Simulation summary

Crystal & Space group & System & Theory & Electron effective mass [m_e] \\
\hline
ScBi$_{2}$AlO$_{6}$ & R3 & (0001) in-plane biaxial strain of +3% & SCAN & 0.53 \\